{"compound": "Cu3AgMo2Te8", "space_group": "F222", "method": "r2SCAN+rVV10", "remark": "doubtful: the gap is so narrow that the bands may be inverted", "directionally averaged hole effective mass (harmonic mean) [mₑ]": 0.514}
{"compound": "PdRuF₆(101̄0) surface", "space_group": "R3̄", "system": "t_film = 7.2 Å", "method": "optB88-vdW", "remark": "doubtful", "WF [eV]": 6.22}
{"compound": "Fe2Si", "space_group": "P-3m1", "system": "Sb substituting for Si, 1 in 12", "method": "BEEF-vdW", "remark": "doubtful: it includes the strain energy of another functional's geometry", "substitution energy [eV]": 2.50}
{"compound": "InAl2PSb2", "space_group": "P3m1", "system": "neutral Al-on-Sb antisite (next to 1 Al and 3 In), 54-atom cell", "method": "optB86b-vdW", "calculated E_gap (HOMO-LUMO) [eV]": 0.000}
{"compound": "Hf₂Ni₄ZnAl", "space_group": "P3̄m1", "method": "PBEsol", "density of states N(E) averaged over approximately E_F ± 0.4 eV [states/eV per atom]": 0.600}
{"compound": "AgGa2Se4", "space_group": "P-42m", "system": "Cu substituting for Ag, 1 in 4", "method": "r²SCAN", "substitution energy [eV]": -0.24}
{"compound": "Pd₃Au(100) surface", "space_group": "I4/mmm", "system": "t_film = 9.8 Å", "method": "r2SCAN+SOC", "remark": "doubtful: it includes the strain energy of another functional's geometry", "surface energy σ [J m-2]": 1.65}
{"compound": "CaTlBr₃", "space_group": "P2₁/m", "system": "2D form, 2 monolayers", "method": "LDA", "E_vac − E_VBM [eV]": 6.57}